{"formula": "AgGaGeS4 (AGGS)", "sg": "I-4", "case": "(100) slab", "xc": "r2SCAN+rVV10", "ionization potential (semilocal DFT) [eV]": 6.89, "χ (semilocal DFT) [eV]": 4.58}
{"formula": "Ga2S3", "sg": "I-4m2", "case": "(001) surface", "xc": "r2SCAN+rVV10", "ionization potential (semilocal DFT) [eV]": 6.33, "χ (semilocal DFT) [eV]": 4.58}
{"formula": "NeArAs4O6", "sg": "Cm", "case": "(010) surface", "xc": "r2SCAN+rVV10", "ionization potential (semilocal DFT) [eV]": 6.36, "χ (semilocal DFT) [eV]": 1.74}
{"formula": "SrOsO5", "sg": "P212121", "case": "(011) surface", "xc": "r2SCAN+rVV10", "ionization potential (semilocal DFT) [eV]": 7.52, "χ (semilocal DFT) [eV]": 5.57}
{"formula": "(110)-oriented In2O3Rb4 surface", "sg": "C2/m", "xc": "r2SCAN+rVV10", "ionization potential (semilocal DFT) [eV]": 1.85, "χ (semilocal DFT) [eV]": 0.77}
{"formula": "(100)-oriented BeGaInTe4 surface", "sg": "I-4", "case": "against: TiO2", "xc": "r2SCAN+rVV10", "ionization potential (semilocal DFT) [eV]": 5.66, "χ (semilocal DFT) [eV]": 4.44}
{"formula": "Li2W2O7", "sg": "I4/mmm", "case": "(010) surface", "xc": "r2SCAN+rVV10", "ionization potential (semilocal DFT) [eV]": 9.16, "χ (semilocal DFT) [eV]": 7.67}